Q: What does PBEsol give for LaLuV2O8 (No. 119) (+1% (001) biaxial strain, out-of-plane dimension fixed)?
A: The strain energy per atom is 2.221 meV per atom and the half-trace of the in-plane stress tensor (compression negative) is 2.496 GPa.